When hexagonal MnInO3 (P6_3cm, no. 185) is calculated with r2SCAN+U, the E_f(V_O) at the surface is 2.89 eV.